r2SCAN+rVV10 gives C4H10CuN12 in P21/c a magnetic moment of 0.04 Bohr magnetons per atom.
r2SCAN+U gives Cu3O2(SeO4) in Cmcm a magnetic moment of 0.00 Bohr magnetons per atom.
r2SCAN+rVV10 predicts that Cr2PSe6 in P-31m has a magnetic moment of 0.00 Bohr magnetons per atom.
r2SCAN meta-GGA gives MnRu2As in Fm-3m a magnetic moment of 0.00 Bohr magnetons per atom.
r2SCAN meta-GGA gives AuV2S4 in Imm2 a magnetic moment of 0.00 Bohr magnetons per atom.
r2SCAN meta-GGA predicts that YSc2Cu in Immm has a magnetic moment of 0.00 Bohr magnetons per atom.
r2SCAN meta-GGA gives ZnZr2F11 in C2/c a magnetic moment of 0.07 Bohr magnetons per atom.
r2SCAN+rVV10 gives EuHI in P4/nmm a magnetic moment of 2.33 Bohr magnetons per atom.
r2SCAN meta-GGA predicts that Hf3Co8Ga in R3m has a magnetic moment of 0.77 Bohr magnetons per atom.
r2SCAN meta-GGA gives Hf3Fe2Ga6 in Pmmn a magnetic moment of 0.00 Bohr magnetons per atom.
r2SCAN+rVV10 predicts that Tl3CeMn2Se6 in C2/m has a magnetic moment of 0.75 Bohr magnetons per atom.
r2SCAN meta-GGA gives Sc2S in P6_3mc a magnetic moment of 0.06 Bohr magnetons per atom.
r2SCAN+rVV10 gives C20H20Cu5N6O14 in P-1 a magnetic moment of 0.02 Bohr magnetons per atom.
r2SCAN meta-GGA predicts that Ta2FeIr9 in P4/mmm has a magnetic moment of 0.00 Bohr magnetons per atom.
r2SCAN meta-GGA predicts that Na2LiCdF6 in P2_1/c has a magnetic moment of 0.10 Bohr magnetons per atom.
r2SCAN meta-GGA predicts that LaY2Pd in P4/mmm has a magnetic moment of 0.00 Bohr magnetons per atom.